Calculations on Na2PrHoSe4 (P2/m) with r²SCAN+rVV10 yield a CBM effective mass of 0.52 mₑ.